## trigonal SnGeSi in #156, neutral Sn-on-Si antisite (SnSi) (next to 4 Sn), supercell size: 24 atoms, reference: pure elements
PBEsol results
formation energy E_f: 0.13 eV

## beta1-AlCu3 in #225, neutral Al-site vacancy (VAl), 32-atom cell, Al-rich growth conditions
SevenNet-l3i5 (machine-learned potential) results
formation energy E_f: 2.00 eV

## tetragonal AlLiO2 in #92, neutral interstitial O (O_i), supercell size: 32 atoms, reference: pure elements
PBE results
remark: doubtful: it includes the strain energy of another functional's geometry
formation energy E_f: 1.82 eV

## Sr2SnS4 in Ama2, neutral Sn vacancy, 28-atom cell, from the pure elements
PBEsol results
formation energy E_f: 3.39 eV

## SnPbSi2Ge4 in I-4, neutral Si interstitial, 32-atom cell, from the pure elements
revTPSS results
remark: doubtful: it includes the strain energy of another functional's geometry
formation energy E_f: 2.33 eV

## Mg14AlBi in P-6m2, neutral Al interstitial, 32-atom cell, from the pure elements
PBE results
remark: doubtful
formation energy E_f: 1.28 eV

## cubic InN, neutral interstitial N (N_i), 32-atom cell, N-rich growth conditions
PW91 results
remark: doubtful: it includes the strain energy of another functional's geometry
formation energy E_f: 3.78 eV

## hexagonal Ga2Y in #191, neutral Ga-site vacancy (VGa), 24-atom cell, Ga-rich growth conditions
PBE results
formation energy E_f: 1.48 eV

## rhombohedral Ge4S7Se in #160, neutral S-site vacancy (VS) (site 2 of 3), supercell size: 24 atoms, reference: pure elements
PBEsol results
formation energy E_f: 0.92 eV

## monoclinic Al9NbTa2 in #12, neutral Al-site vacancy (VAl) (site 2 of 4), supercell size: 24 atoms, reference: pure elements
PET-OMAD-S (machine-learned potential) results
formation energy E_f: 2.19 eV

## CoPt3Si4 in Pm, neutral Pt vacancy (site 2 of 3), 32-atom cell, from the pure elements
SevenNet-0 (machine-learned potential) results
formation energy E_f: 1.74 eV

## tetragonal GePb2 in #119, neutral Pb-site vacancy (VPb) (next to 4 Ge), 30-atom cell, Pb-rich growth conditions
optB88-vdW results
remark: doubtful: it includes the strain energy of another functional's geometry
formation energy E_f: 0.72 eV